formula, symmetry, system, functional, result
CaMo5O8, P2_1/c, -, DFT-HSE06, volume per atom 11.3 Å³/atom
SnGe2O6, C2/c, interstitial Be, "the study of a defect (r²SCAN, against HSE06's band edges, with one trapped carrier's self-interaction removed)", "ΔH_f of the defect at E_F = E_VBM + E_g/2 in its most favorable growth limit -0.91 eV; formation energy of the interstitial with the Fermi level at midgap, referenced to the pure element -4.18 eV"
Sr3Co2O6, C2/c, -, r²SCAN+U, formation energy per atom -2.29 eV atom⁻¹
Sr24Nb15O60(PO4), R3m, -, DFT-HSE06, computed band gap 5.83 eV